First-principles data

Task: estimate the r2SCAN+rVV10 result for NiO(100) from a bare start, with 2.9 O per nm² substituted, each by 2 Cl (cell area 1.38 nm²) (remark: a rebuilt layer, which a real surface needn't reach; from a provisional projection).
Answer: pre-modification ⟨ICOHP(Ni–O)⟩ over unbroken backbonds of outward-displaced surface Ni coordinated by 4 added Cl -1.80 eV and average ICOHP of the intact Ni–O back bonds after modification for a lifted surface Ni atom bonded to 4 added Cl -2.09 eV

Task: estimate the r2SCAN+rVV10 + spin-orbit coupling result for an adatom of Au on free-standing monolayer arsenene (buckled honeycomb) (remark: such values missed their lab check).
Answer: (+/0) level relative to the valence band maximum 0.33 eV, (+/0) level's depth below the conduction band minimum 1.47 eV, ε(+1/0) − E_vac -5.22 eV, (0/−) level relative to the valence band maximum 1.38 eV, (0/−) level's depth below the conduction band minimum 0.42 eV and ε(0/-1) − E_vac -4.17 eV

Task: estimate the r2SCAN-D4//ωB97X-D3(BJ) result for gaseous In(OMe) (name: methoxoindium) (remark: not checked against measurements; more diffuse functions might bind the anion more).
Answer: electron affinity (adiabatic) 0.28 eV and first VDE of the corresponding monoanion 0.34 eV

Q: What does r2SCAN+rVV10 give for the reaction aniline → NHPh* + H* (by N-H scission) on clean NiAl(110) surface (supercell area of 0.92 nm²) (remark: not checked against measurements)?
A: The ΔE, separated reactants → adsorbed products is -0.97 eV.